Computed values

Crystal, Symmetry, Method, Remark, E_form [eV per atom], measured
TaMoGe2Si2, Amm2, HSE06 hybrid DFT, -, -0.30, -
Pb3Bi2Se6, No. 166, rVV10, -, -0.49, -
Ti3VC2N2, Cmmm, optB88-vdW, doubtful: it includes the strain energy of another functional's geometry, -1.38, -
In4GaP5, No. 82, HSE06 hybrid DFT, -, -0.37, -
SrMgZnN2, No. 107, MACE-MPA-0 (machine-learned potential), -, -0.36, -
SrGe2Bi, No. 123, DFT (PBEsol), -, -0.27, -
Al4NP3, No. 156, MACE-MPA-0 (machine-learned potential), -, -0.64, -
Ba2SrNb2O8, No. 166, DFT (PBEsol), -, -2.94, -
Ba2Au3Ga, No. 25, r2SCAN+SOC, -, -0.75, -
AsSBr, No. 11, PBEsol+D3, -, -0.53, -
Ta3Ir4Cu, No. 47, DFT-LDA, doubtful: it includes the strain energy of another functional's geometry, -0.44, -
PbCdSe2, No. 160, AM05, doubtful: it includes the strain energy of another functional's geometry, -0.44, -
Ge4Sn, No. 12, DFT-LDA, -, 0.04, -
MgScIrSn, F-43m, DFT (PBEsol), -, -0.58, -
Ba2Mg2CuAg, No. 74, DFT (PBEsol), -, -0.10, -
Na2YAgI5Br, P1, r2SCAN+D3(BJ)-ATM, -, -1.56, -
SrScNiAs2, No. 119, DFT (PBEsol), -, -0.93, -
Ag2AuSn2, No. 156, r2SCAN meta-GGA, -, 0.06, -
W2P3, No. 187, r2SCAN meta-GGA, -, -0.41, -
Na2LiBrI2, Cmcm, AM05, doubtful: it includes the strain energy of another functional's geometry, -1.37, -
TaTi2Mo3, P4/mmm, MS-B86bl, -, -0.06, -
Y2ScInN4, No. 123, BEEF-vdW, -, -1.18, -
TiWNbC3, No. 156, DFT (PBEsol), -, -0.52, -
CaMg2Ag4, No. 139, PET-OMAD-S (machine-learned potential), -, -0.24, -
MoS3, No. 74, PET-MAD-S 1.6 (machine-learned potential), -, -0.43, MoS3 (phase not stated): formation enthalpy = -61.2 kcal/mol (298 K)
Cs2TeS2, No. 36, N12, doubtful: it includes the strain energy of another functional's geometry, -0.77, -
Al3P2Sb, P-4m2, PET-MAD-S 1.6+D3(BJ) (machine-learned potential), -, -0.50, -
TaIrCu, No. 44, DFT (PBEsol), -, -0.35, -
Ba2BO3Br, No. 150, r2SCAN meta-GGA, -, -2.87, -
NiSe6IBr, No. 1, rVV10, -, -0.16, -
AlSbO4, P2/c, rev-vdW-DF2, doubtful: it includes the strain energy of another functional's geometry, -2.30, -
Y4Te3Se2S2, No. 5, MACE-MPA-0 (machine-learned potential), -, -1.63, -